DFT results

B3LYP-D4/C-PCM gives the intermediate in the aqueous oxidation of the Si-Si bond of Si(GeH3)2(OH)-SiH3 (a cluster model of SiGe) by HO2⁻ (3 further explicit waters, etchant at 1 mol/L, multistep oxidation; at this point: adduct) a Si–Si distance to the leaving group of 2.362 Å.

B3LYP-D4/C-PCM gives the first transition state in the aqueous cleavage of the Si-Si bond of Si(OH)3-SiH3 (a cluster model of silicon) by HF2⁻ (6 further explicit waters, etchant at 1 mol/L, associative path; at this point: Si-F forms) a Si–Si distance to the leaving group of 2.326 Å, an unsigned wavenumber of the imaginary mode of 102 cm-1, a bond-forming Si–F distance of 2.357 Å and a ∠(incoming group···central atom–leaving group) of 71 degrees.

B3LYP-D4/C-PCM gives the third intermediate in the aqueous cleavage of the Si-Si bond of SiH3-SiH3 (a cluster model of silicon) by water (helped by ethylenediamine) (3 further explicit waters, etchant at 1 mol/L, associative path; at this point: with the bond broken and a new group on the center) a Si–Si distance to the leaving group of 7.741 Å, an internuclear separation R(Si–O) of the new bond of 1.613 Å and an angle of the new bond relative to the bond to the leaving group of 6 degrees.

B3LYP-D4/C-PCM gives the third intermediate in the aqueous cleavage of the Si-Si bond of SiH-Si at a corner of a ten-atom cage cut from silicon and capped with H, as on a (111) face (a cluster model of silicon) by F⁻ (3 further explicit waters, etchant at 1 mol/L, associative path; at this point: with the bond broken and a new group on the center) a Si–Si distance to the leaving group of 4.398 Å.

B3LYP-D4/C-PCM predicts that the first transition state in the aqueous cleavage of the Si-Si bond of Si(OH)F-Si on an edge of a ten-atom cage cut from silicon and capped with H, as on a (100) face (a cluster model of silicon) by water (3 further explicit waters, in pure water, direct path with no adduct; at this point: Si-O forms, Si-Si breaks and 2 H transfers) has a Si–Si distance to the leaving group of 3.085 Å, an unsigned wavenumber of the imaginary mode of 48 cm-1, a bond-forming Si–O distance of 1.705 Å and a ∠(incoming group···central atom–leaving group) of 175 degrees.

B3LYP-D4/C-PCM predicts that the second intermediate in the aqueous cleavage of the Si-Si bond of Si(SiH3)F2-SiH3 (a cluster model of silicon) by NH3 (3 further explicit waters, etchant at 1 mol/L, associative path; at this point: with the bond broken and a new group on the center) has a Si–Si distance to the leaving group of 5.380 Å.

B3LYP-D4/C-PCM gives the first transition state in the aqueous cleavage of the Si-Si bond of SiH(SiH3)2-SiH3 (a cluster model of silicon) by F⁻ with NH4⁺ (3 further explicit waters, etchant at 1 mol/L, its parts already together, associative path; at this point: Si-F forms) a Si–Si distance to the leaving group of 2.342 Å, an unsigned wavenumber of the imaginary mode of 99 cm-1, a bond-forming Si–F distance of 2.144 Å and a ∠(incoming group···central atom–leaving group) of 86 degrees.

PBE0-D3(BJ) predicts that gaseous Si(SiH3)(NMe2)3 has a Si-Si distance (centre to ligand) of 2.357 Å, a d_Si-N (central atom-ligand bond) of 1.725 Å and a q_IAO of the central Si of 1.18 e.